First-principles data

Sc3TiSn2C2 [P3m1] | r2SCAN | EF-referenced center of mass of the occupied Sn 5p partial DOS -2.67 eV | C 2p electron count per atom (filled states) 3.5 | EF-referenced center of mass of the occupied C 2p partial DOS -2.54 eV
SrLaSeS [R3m] | r2SCAN+rVV10 | EF-referenced center of mass of the occupied S 3p partial DOS -4.51 eV
Y8SnAs3Te4 [R-3m] | r2SCAN+rVV10 | EF-referenced center of mass of the occupied Te 5p partial DOS -4.16 eV
AgBi4S7 [Cm] | r2SCAN+rVV10 | EF-referenced center of mass of the occupied S 3p partial DOS -2.56 eV
Tl3VSb3Se8 [R-3m] | r2SCAN+rVV10 | EF-referenced center of mass of the occupied Sb 5s partial DOS -8.73 eV | Sb 5p electron count per atom (filled states) 2.4 | Se 4p electron count per atom (filled states) 4.5 | EF-referenced center of mass of the occupied Se 4p partial DOS -2.96 eV
KSn2P2 [R-3m] | r2SCAN+rVV10 | EF-referenced center of mass of the occupied P 3p partial DOS -2.60 eV
In3SnBi4 [C2/m] | r2SCAN+rVV10 | EF-referenced center of mass of the occupied Sn 5p partial DOS -2.95 eV | Bi 6s electron count per atom (filled states) 1.8 | EF-referenced center of mass of the occupied Bi 6s partial DOS -10.73 eV | Bi 6p electron count per atom (filled states) 3.0 | EF-referenced center of mass of the occupied Bi 6p partial DOS -2.72 eV
Y4SnPSe2 [P2/m] | r2SCAN+rVV10 | EF-referenced center of mass of the occupied P 3p partial DOS -3.22 eV | Se 4p electron count per atom (filled states) 4.7 | EF-referenced center of mass of the occupied Se 4p partial DOS -4.69 eV